{"compound": "Ni2Si/Ge(110) Schottky junction", "method": "r²SCAN with HSE06 band edges", "n-type barrier height [eV]": 0.553, "p-type barrier height [eV]": 0.0996}
{"compound": "film of YRh2(111) (Fd-3m) on BN(0001) (P63/mmc)", "method": "r²SCAN+rVV10 with HSE06 band edges", "remark": "this method failed a lab check: a barrier's change between two metals on one substrate", "n-type barrier height [eV]": 1.90, "p-type barrier height [eV]": 3.61}
{"compound": "film of Al(100) (Fm-3m) on CaSe(100) (Fm-3m)", "method": "r²SCAN+rVV10 with HSE06 band edges", "remark": "this method failed a lab check: a barrier's change between two metals on one substrate", "n-type barrier height [eV]": 1.14, "p-type barrier height [eV]": 1.71}
{"compound": "film of Ag(110) (Fm-3m) on CaZn2As2(0001) (P-3m1)", "method": "r²SCAN+rVV10 with HSE06 band edges", "remark": "this method failed a lab check: a barrier's change between two metals on one substrate", "n-type barrier height [eV]": 0.766, "p-type barrier height [eV]": 0.448}
{"compound": "film of NbGa3(101) (I4/mmm) on Ca4As2O(001) (I4/mmm)", "method": "r²SCAN+rVV10 with HSE06 band edges", "remark": "this method failed a lab check: a barrier's change between two metals on one substrate", "n-type barrier height [eV]": 0.430, "p-type barrier height [eV]": 1.43}
{"compound": "film of CoSn(0001) (P6/mmm) on Ba3V2O8(0001) (R-3m)", "method": "r²SCAN+rVV10 with HSE06 band edges", "remark": "this method failed a lab check: a barrier's change between two metals on one substrate", "n-type barrier height [eV]": 2.03, "p-type barrier height [eV]": 3.31}
{"compound": "film of FePt(001) (P4/mmm) on ZnAl2O4(100) (Fd-3m)", "method": "r²SCAN+rVV10 with HSE06 band edges", "remark": "this method failed a lab check: a barrier's change between two metals on one substrate", "n-type barrier height [eV]": 3.59, "p-type barrier height [eV]": 2.45}
{"compound": "single-layer GeS/Ta2Se", "method": "r²SCAN+rVV10 with HSE06 band edges", "remark": "this method failed a lab check: a barrier's change between two contacts, against spectra", "n-type barrier height [eV]": 0.804, "p-type barrier height [eV]": 1.60}
{"compound": "single-layer α-In2Se3 (tetrahedral In down)/NiSi2(111)", "method": "r²SCAN+rVV10 with HSE06 band edges", "remark": "this method failed a lab check: a barrier's change between two contacts, against spectra", "n-type barrier height [eV]": 0.558, "p-type barrier height [eV]": 0.980}
{"compound": "film of AlTi4N3(0001) (P63/mmc) on Si(111) (Fd-3m)", "method": "r²SCAN+rVV10 with HSE06 band edges", "remark": "this method failed a lab check: a barrier's change between two metals on one substrate", "n-type barrier height [eV]": 0.243, "p-type barrier height [eV]": 0.872}
{"compound": "film of Ta2AlC(0001) (P63/mmc) on HgCdTe2(100) (P-4m2) [zincblende (110)]", "method": "r²SCAN+rVV10 with HSE06 band edges", "remark": "this method failed a lab check: a barrier's change between two metals on one substrate", "n-type barrier height [eV]": -0.558, "p-type barrier height [eV]": 0.991}
{"compound": "film of Rh(111) (Fm-3m) on AlO2H(100) (Pnma)", "method": "r²SCAN+rVV10 with HSE06 band edges", "remark": "this method failed a lab check: a barrier's change between two metals on one substrate", "n-type barrier height [eV]": 3.79, "p-type barrier height [eV]": 4.06}
{"compound": "film of NiB(010) (Cmcm) on BaS(100) (Fm-3m)", "method": "r²SCAN+rVV10 with HSE06 band edges", "remark": "this method failed a lab check: a barrier's change between two metals on one substrate", "n-type barrier height [eV]": 1.21, "p-type barrier height [eV]": 1.85}
{"compound": "film of Al(100) (Fm-3m) on AuI(001) (P42/ncm)", "method": "r²SCAN+rVV10 with HSE06 band edges", "remark": "this method failed a lab check: a barrier's change between two metals on one substrate", "n-type barrier height [eV]": 1.20, "p-type barrier height [eV]": 0.905}
{"compound": "film of TaNi3(010) (Pmmn) on MnO(100) (Fm-3m)", "method": "r²SCAN+rVV10 with HSE06 band edges", "remark": "this method failed a lab check: a barrier's change between two metals on one substrate", "n-type barrier height [eV]": 0.817, "p-type barrier height [eV]": 2.19}
{"compound": "Pnma Co2Si(101) on R-3m RbLaS2(10-14), fit 2", "method": "r²SCAN+rVV10 with HSE06 band edges", "remark": "this method failed a lab check: a barrier's change between two metals on one substrate", "n-type barrier height [eV]": 0.355, "p-type barrier height [eV]": 3.07}